Calculated properties

| Crystal | Case | Functional | Remark | Adatom adsorption energy vs. free atom, sign chosen so that positive means bound [eV] |
|---|---|---|---|---|
| a single Sn adatom on Ti(0001) | unreacted with the surface | GGA-PBEsol | the same calculation in r2SCAN+rVV10 missed its lab check; the program warned about an electronic state; the slab's magnetism may be an artefact | 4.56 |
| a single W adatom on bare AlN(10-10) | unreacted with the surface | r2SCAN+rVV10 | this method missed its lab check | 3.28 |
| Pd adatom on W(110) | unreacted with the surface | r2SCAN+rVV10 | this method missed its lab check | 5.04 |
| a single Pt adatom on bare WC(0001), ending in W | unreacted with the surface | GGA-PBEsol | the same calculation in r2SCAN+rVV10 missed its lab check; the program warned about an electronic state | 6.97 |
| Mo_1 on clean MgO(100) | unreacted with the surface | HSE06+D3(BJ)//r2SCAN+rVV10 | the same calculation in r2SCAN+rVV10 missed its lab check | 0.84 |
| single Cu adatom on bare hexagonal La2O3(0001) | unreacted with the surface | GGA-PBEsol | the same calculation in r2SCAN+rVV10 missed its lab check | 1.25 |
| single Ir adatom on β-Si3N4(0001) with 6.0 Si-H and 6.0 NH per nm² | with any surface reaction taken into account | rev-vdW-DF2 | the same calculation in r2SCAN+rVV10 missed its lab check; it reacts with the surface, and a lower structure may well be missing | 4.17 |
| Ag monomer on monolayer WS2 | unreacted with the surface | GGA-PBEsol | the same calculation in r2SCAN+rVV10 missed its lab check | 0.67 |
| Pt_1 on clean ZrN(100) | unreacted with the surface | GGA-PBEsol | the same calculation in r2SCAN+rVV10 missed its lab check; the program warned about an electronic state | 5.20 |
| Ni_1 on clean TiN(100) | unreacted with the surface | r2SCAN+rVV10 | this method missed its lab check | 2.66 |
| Ru_1 on clean GaAs(110) | with any surface reaction taken into account | rev-vdW-DF2 | the same calculation in r2SCAN+rVV10 missed its lab check; it reacts with the surface, and a lower structure may well be missing | 4.76 |
| tantalum adatom on graphene | unreacted with the surface | GGA-PBEsol | the same calculation in r2SCAN+rVV10 missed its lab check | 2.20 |